1. anatase-type TiO₂–HfO₂ superlattice with (001) stacking, cation planes alternating 5 then 1, zero-stress cell, C2221, axes taken from the ideal anatase cell, a ≤ b: LDA (remark: the same calculation in r2SCAN+rVV10 missed its lab check; functionals disagree on whether it's polar) frequency of the a-polarised soft phonon 73 cm^-1, wavenumber of the soft transverse optical phonon polarised along b 73 cm^-1, soft TO mode frequency for E ∥ c 355 cm^-1, fractional soft-mode contribution to ε_ion along a 0.17, fractional soft-mode contribution to ε_ion along b 0.17, Δε_soft/ε_ion along c 0.42
2. perovskite CaTiO₃ with 4 Ca replaced by Nd and 4 Ti by Al in a supercell of 8 formula units, space group P1, single quasi-random configuration, relaxed stress-free cell, referred to pseudocubic axes a ≤ b ≤ c: LDA (remark: the same calculation in r2SCAN+rVV10 missed its lab check; the perovskite cell's tilts and polarity may come from its cation order; the cell is polar, so this may be a frozen ferroelectric's response) frequency of the a-polarised soft phonon 187 cm^-1, wavenumber of the soft transverse optical phonon polarised along b 156 cm^-1, soft TO mode frequency for E ∥ c 172 cm^-1, fractional soft-mode contribution to ε_ion along a 0.10, fractional soft-mode contribution to ε_ion along b 0.12, Δε_soft/ε_ion along c 0.12